Task: estimate the HISS result for interstitial H next to interstitial H in monoclinic HfO2 (P21/c) (net spin 1 μB at charge -1 and 0 μB at charge -2, in a metastable form at charge -2) (remark: one charge is never the lowest (negative U); the pair isn't bound at some charges; one vibration describes it poorly; the host also self-traps holes; such barriers missed their lab check, and real ones can be far lower).
Answer: classical hole capture barrier at charge -2 from the configuration coordinate diagram 1.21 eV and Marcus barrier for valence-band hole capture by the -2 charge state 0.31 eV